DFT results

When Hf2N [Pnnm] is calculated with HSE12s (remark: doubtful: it includes the strain energy of another functional's geometry), the ΔE relative to P3̄m1 is 16.85 meV atom⁻¹. We ran HSE12+SOC on TiW₂ [No. 227] (remark: doubtful: it includes the strain energy of another functional's geometry) and found that its ΔE relative to P3̄m1 is 101.5 meV atom⁻¹. When MgZn₂O₃ [No. 44] is calculated with DFT (r2SCAN), the ΔE relative to P3̄m1 is -21.46 meV atom⁻¹. We ran DFT (LDA) on SrAg₂Se₂ [No. 166] (remark: doubtful: it includes the strain energy of another functional's geometry) and found that its ΔE relative to P3̄m1 is 72.38 meV atom⁻¹.